{"formula": "CdCl2", "case": "atomically thin sheet", "xc": "hybrid DFT (HSE06)", "conduction band minimum below the vacuum level [eV]": 3.37}
{"formula": "InGaSe2", "case": "sheet", "xc": "rSCAN", "remark": "doubtful", "conduction band minimum below the vacuum level [eV]": 4.41}
{"formula": "BiSbN2F2", "case": "atomically thin sheet", "xc": "HSE06+D3(BJ)", "conduction band minimum below the vacuum level [eV]": 4.25}
{"formula": "ordered GaSe0.5S0.5", "case": "atomically thin sheet, in-plane ε_xx = ε_yy = -1%", "xc": "DFT (LDA)", "remark": "doubtful", "conduction band minimum below the vacuum level [eV]": 3.97}
{"formula": "ordered W0.5Mo0.5SSe", "case": "atomically thin sheet, uniaxially strained by +3.2% along a shortest lattice vector, transverse dimensions unchanged", "xc": "DFT (r2SCAN)", "conduction band minimum below the vacuum level [eV]": 4.34}
{"formula": "PbO", "case": "atomically thin sheet, fixed SnO cell", "xc": "DFT (PBEsol)", "conduction band minimum below the vacuum level [eV]": 1.80}
{"formula": "ordered W0.5Mo0.5Se2", "case": "atomically thin sheet, in-plane ε_xx = ε_yy = -1%", "xc": "SCAN", "conduction band minimum below the vacuum level [eV]": 3.76}
{"formula": "Sb4S3Se3", "case": "sheet", "xc": "DFT (PBEsol)", "remark": "doubtful", "conduction band minimum below the vacuum level [eV]": 4.52}
{"formula": "MoSe2", "case": "atomically thin sheet, in-plane ε_xx = ε_yy = -0.5%", "xc": "r²SCAN+rVV10", "conduction band minimum below the vacuum level [eV]": 3.79}
{"formula": "Bi2Te3", "case": "sheet", "xc": "DFT (r2SCAN)", "conduction band minimum below the vacuum level [eV]": 4.43}
{"formula": "ZrTiSeS3O2", "case": "sheet", "xc": "RPBE", "remark": "doubtful", "conduction band minimum below the vacuum level [eV]": 4.46}
{"formula": "WSe2", "case": "atomically thin sheet, in-plane ε_xx = ε_yy = +1%", "xc": "DFT (PBE)", "conduction band minimum below the vacuum level [eV]": 3.71}
{"formula": "Bi4Sb2Te9", "case": "atomically thin sheet, in-plane ε_xx = ε_yy = +0.5%", "xc": "PBE+D3", "remark": "doubtful", "conduction band minimum below the vacuum level [eV]": 4.40}
{"formula": "Cd2SSe", "case": "sheet", "xc": "MS2", "remark": "doubtful", "conduction band minimum below the vacuum level [eV]": 4.58}
{"formula": "GaTe", "case": "atomically thin sheet", "xc": "DFT (PBEsol)", "conduction band minimum below the vacuum level [eV]": 3.82}
{"formula": "W3Se5S", "case": "atomically thin sheet", "xc": "DFT (PBE)", "remark": "doubtful", "conduction band minimum below the vacuum level [eV]": 3.69}
{"formula": "SnCdSe2", "case": "sheet, +1.5% uniaxial strain along a shortest lattice vector", "xc": "DFT (PBE)", "remark": "doubtful", "conduction band minimum below the vacuum level [eV]": 4.23}
{"formula": "ordered Ge0.5Sn0.5Cl2", "case": "atomically thin sheet, fixed CdSnCl4 cell", "xc": "DFT (PBEsol)", "conduction band minimum below the vacuum level [eV]": 4.64}
{"formula": "NiO2", "case": "atomically thin sheet, in-plane ε_xx = ε_yy = +3%", "xc": "DFT (PBEsol)", "conduction band minimum below the vacuum level [eV]": 6.82}
{"formula": "ordered AlSe0.5S0.5", "case": "atomically thin sheet", "xc": "DFT (PBE)", "conduction band minimum below the vacuum level [eV]": 3.93}
{"formula": "CuBr", "case": "atomically thin sheet", "xc": "hybrid DFT (HSE06)", "conduction band minimum below the vacuum level [eV]": 3.08}
{"formula": "HfSeTe", "case": "sheet, +1% biaxial strain in its plane", "xc": "DFT (r2SCAN)", "conduction band minimum below the vacuum level [eV]": 4.68}
{"formula": "SnGeBi4Se8", "case": "sheet", "xc": "SCAN", "remark": "doubtful", "conduction band minimum below the vacuum level [eV]": 5.78}
{"formula": "GeSb2Te4", "case": "atomically thin sheet, uniaxially strained in-plane by +1%, normal to a shortest lattice vector, remaining dimensions unchanged", "xc": "rSCAN", "remark": "doubtful", "conduction band minimum below the vacuum level [eV]": 4.31}